First-principles data

monoclinic HfO2 (P21/c), W on Hf's site next to Y on Hf's site, charge 0, spin 1/2, about C1 symmetry, nucleus: O with 1 W at 1.93 Å and 2 Hf at 2.16 to 2.17 Å, 1.93 Å from the atom with the most spin
functional: HSE06
isotropic ¹⁷O hyperfine coupling a: 3.68 MHz
axial ¹⁷O hyperfine coupling b (A∥ = a + 2b): -5.57 MHz
net spin on the atom (in its Voronoi cell): 0.028 electrons
net s spin on the atom (in its PAW sphere): -0.001 electrons
net p spin on the atom (in its PAW sphere): 0.001 electrons

monoclinic ZrO2 (P21/c), vanadium (V, which isn't a vacancy) on Zr's site, charge -2, spin 3/2, about C1 symmetry, nucleus: O with 3 Zr at 2.08 to 2.15 Å, 2.71 Å from the atom with the most spin
functional: PBEsol on HSE06 geometries
isotropic ¹⁷O hyperfine coupling a: -7.09 MHz
axial ¹⁷O hyperfine coupling b (A∥ = a + 2b): -0.91 MHz
quadrupole coupling eQVzz/h of ¹⁷O: 1.44 MHz
net spin on the atom (in its Voronoi cell): 0.031 electrons

α-Al2O3 (R-3c), F on O's site next to Ga on Al's site, charge 0, spin 1/2, about C1 symmetry, nucleus: O with 3 Al at 1.82 to 1.94 Å and 1 Ga at 2.21 Å, 2.21 Å from the atom with the most spin
functional: PBEsol on HSE06 geometries
remark: this charge is never the stable one
isotropic ¹⁷O hyperfine coupling a: -56.4 MHz
axial ¹⁷O hyperfine coupling b (A∥ = a + 2b): -8.25 MHz
quadrupole coupling eQVzz/h of ¹⁷O: 2.24 MHz
net spin on the atom (in its Voronoi cell): 0.058 electrons